{"formula": "NpMnSe4", "sg": "P2/m", "xc": "r²SCAN+rVV10", "conduction-band mass along the layers [m0]": 0.48, "electron density-of-states effective mass [m0]": 0.69, "effective density of states in the conduction band at 300 K [per cm³]": 1.4e+19, "gap to the next-higher conduction band in the same spin channel [eV]": 0.70, "E_CBM(opposite spin) − E_CBM [eV]": 0.99, "effective mass of holes [m0]": 0.91}
{"formula": "Cu2Rb6O5", "sg": "Cm", "xc": "DFT-r2SCAN", "calculated minimum vertical gap between the valence and conduction bands [eV]": 0.97}